Calculated properties

CdHgTe2 in P3m1 by DFT (LDA) → a 4.547 angstrom, lattice constant c 7.459 angstrom, density 7.063 g/cm^3, nearest-neighbor distance averaged over all atoms 2.787 angstrom, shortest bond length from Hg to its first coordination sphere 2.791 angstrom, maximum first-shell Hg–neighbour separation r_max 2.798 angstrom
Mg5LaY4 in P4/mmm by DFT-PBE → a 3.817 angstrom, lattice constant c 19.33 angstrom, density 3.633 g/cm^3, nearest-neighbor distance averaged over all atoms 3.303 angstrom, shortest bond length from La to its first coordination sphere 3.435 angstrom, maximum first-shell La–neighbour separation r_max 3.995 angstrom